trigonal Be₃Hg₂Te₆Zn (P3m1) | PBEsol | directionally averaged hole effective mass (harmonic mean) 0.176 m0 | shear modulus (VRH average) 22.55 GPa | Hill Young's modulus E_H 58.76 GPa | elastic constant C11 76.65 GPa | elastic constant C12 32.28 GPa
orthorhombic HgSeTe₃Zn₃ (Pmm2), shear strain of +2.25% between the [100] and [010] directions | r2SCAN | lowest optical phonon frequency at Γ (imaginary shown as negative) 27.16 cm-1
tetragonal S₂Sb₃ (I4/mmm) | RPA@r2SCAN | heat of formation 0.13 eV per atom
rhombohedral Cd₄Mg₂Te₇Zn (R3m) | PET-MAD-S 1.6+D3(BJ) (machine-learned potential) | atomic volume 33.1 Å³/atom
Na2PbGeSe4 (Cm), +1.5% biaxial strain in the (010) plane | HSE06 | lattice parameter a 7.718 Å | lattice parameter b 10.15 Å | cell parameter along the c axis 6.358 Å | mass density 5.149 g/cc | mean nearest-neighbour (NN) spacing 2.583 Å | shortest center-to-vertex distance in the Ge coordination polyhedron 2.356 Å
Ba2TlTaO6 (Fm-3m), +1.6% uniaxial strain along [001], other dimensions held | PET-OMat-S (machine-learned potential) | strain energy 2.387 meV per atom | axial stress under uniaxial loading (tensile positive) 2.966 GPa
monoclinic Al₃In (C2/m) | HSE06 | atomic volume 19.0 Å³/atom
tetragonal Mg₂SeTe₃Zn₂ (P-4m2) | PBEsol+D3(BJ) | atomic volume 27.9 Å³/atom
Ni2In2Ge (P-3m1) | r2SCAN | ab-plane electron-phonon resistivity at 300 K 11.41 μΩ·cm | e-ph resistivity at 300 K (I ∥ c) 33.33 μΩ·cm | electron-phonon coupling parameter 0.254 | electron mean free path at 300 K 11.72 nm
trigonal Hf₂S₃Se₃Sn (P3m1), -3% equibiaxial strain in (0001) | vdW-DF-C09 | atomic volume 22.0 Å³/atom
orthorhombic In₂LaRh (Cmcm) | PBEsol | DOS within ~0.2 eV of E_F 0.456 states/eV per atom
Ti2Co (I4/mcm), on the lattice of Zr2Co | HSE06 (remark: without LO-TO splitting) | maximum zone-center phonon frequency (no LO-TO splitting) 229 cm-1